crystal, space group, case, functional, result
Sr2HfPbO6, "Fm-3m, No. 225", -, PBEsol, electron band mass 0.32 m_e
Ti5NbC3N3, "P3m1, No. 156", -, PBE, unit-cell edge length a 3.049 Å; cell parameter along the c axis 15.02 Å; volumetric mass density 5.634 g/cc; mean NN distance 2.149 Å; d_min(Ti–first shell) 2.131 Å; maximum distance from Ti to its first-shell neighbors 2.166 Å
ordered Hf0.5Ti0.5N, "P4/mmm, No. 123", -, PBE, unit-cell edge length a 3.125 Å; cell parameter along the c axis 4.409 Å; volumetric mass density 9.812 g/cc; mean NN distance 2.204 Å
MnNbAs2, "P-3m1, No. 164", -, PET-OMat-S (machine-learned potential), minimum optical phonon frequency ω_min at the Γ point (imaginary modes negative) 167.6 cm⁻¹
InSe, -, "2D sheet, +0.75% biaxial strain in its plane", MS2, electron affinity χ 4.2 eV
LaFe3Si2, "P6/mmm, No. 191", -2.4% biaxial strain in the (0001) plane, PBE, strain perpendicular to the (0001) plane 1.798 %
PdSbI, "Pca21, No. 29", -1.5% biaxial strain in the (001) plane, rev-vdW-DF2, DOS within ~0.4 eV of EF 0.548 states/eV per atom; energy relative to the unstrained structure 2.377 meV/atom; mean in-plane normal stress in the tension-positive convention -1.086 GPa
CrTiHfN3, "P3m1, No. 156", -2.4% uniaxial strain along [0001], PBEsol, mean atomic volume 10 A^3/atom
HfVB2, "Pmc21, No. 26", -, PET-MAD-S 1.6 (machine-learned potential), compression modulus 200 GPa
Cs2Pb2Br3I3, Pmmm, -, PET-OMat-S (machine-learned potential), compression modulus 17 GPa
MgGeO2, "P4mm, No. 99", at 1.5 GPa, rev-vdW-DF2, relative volume change -5.657 %
cubic Rb2MnF6, -, +1.6% biaxial strain in the (111) plane, HSEsol, net spin moment 0.3 μB per atom